Computed values

| Compound | Space group | System | Theory | Remark | Result |
|---|---|---|---|---|---|
| LiBiO3 | R-3c | at 2 GPa | DFT-PBEsol | - | cell parameter a 5.368 Å; unit-cell parameter c 14.12 Å; density 7.459 g/cm3; average nearest-neighbor distance 1.933 Å; minimum distance from Bi to its nearest neighbors 2.102 Å; d_max from Bi to its first coordination shell 2.102 Å |
| Sn₄Ge₃Pb₃ | Imm2 | - | revTPSS | doubtful: it includes the strain energy of another functional's geometry | enthalpy of formation 0.23 eV/atom |
| TiHf₂CN₂ | P3m1 | - | PET-OMAD-S (machine-learned potential) | - | enthalpy of formation -1.66 eV/atom |
| GeBiSbS₄ | I4̄m2 | - | DFT-PBE | - | volume 24.2 Å3/atom |
| TaNb₃C₄ (tantalum niobium carbide) | Pmm2 | (100) biaxial strain, ε = +3.6% | optB88-vdW | - | average DOS within approximately ±0.4 eV of the Fermi level 0.243 states/eV per atom |
| WCu | P4/nmm | -1.6% biaxial strain in the (100) plane | DFT-PBEsol | - | average DOS within approximately ±0.2 eV of the Fermi level 0.559 states/eV per atom; average band velocity magnitude at EF 3.889 10⁵ m/s; E(ε) − E(0) 6.749 meV per atom; direction-averaged in-plane stress σip (positive for tension) -4.555 GPa |
| Rh-Cu-Al compound RhCuAl₄ | I422 | uniaxial [001] strain of -1% | DFT-PBEsol | doubtful: the run may have ended in a false, metastable or unconverged electronic or spin state | volume 14.9 Å3/atom |
| rocksalt scandium monocarbide | - | - | rSCAN | - | volume 12.7 Å3/atom |